Calculated properties

Formula & Symmetry & System & Functional & Remark & Bulk modulus [GPa] \\
\hline
As1 Pt5 Sc1 & P4/mmm & - & PET-OMat-S (machine-learned potential) & - & 184 \\
Ag1 Cr1 Ta2 & P4/mmm & - & MACE-MPA-0 (machine-learned potential) & doubtful: it relaxed to a cell whose proportions differ from the given one's by over 8% & 123 \\
Bi1 P4 Sb3 Se4 & P1 & in the BiSb$_{3}$P$_{4}$S$_{4}$ lattice & r2SCAN+D3(BJ) & - & 26 \\
Fe1 Mn4 Pd4 Pt1 & P4mm & - & GGA-PBEsol & not the ground state & 169 \\
Co1 Fe1 Pt2 & Pmmm & - & rVV10 & - & 200 \\
Ag1 In4 & I4$_{1}$/a & - & PET-OMat-S (machine-learned potential) & - & 37 \\
Ga4 Mn1 Ru5 & P4/mmm & in the MnCo$_{5}$Ga$_{4}$ lattice & r²SCAN & - & 414 \\
Al2 Co8 Ti1 W1 & P3m1 & - & EAM (force field) & - & 153 \\
Pd3 Sc1 Zn2 & P4/mmm & - & PET-OMat-S (machine-learned potential) & - & 123 \\
Bi1 O1 P1 Sr4 & I4mm & - & MACE-MPA-0+D3(BJ) (machine-learned potential) & - & 44 \\
Cd1 In4 P4 S1 & R3m & - & PET-OMat-S (machine-learned potential) & - & 57 \\
Cu6 In1 Sn1 & P-6m2 & - & SevenNet-l3i5 (machine-learned potential) & - & 110 \\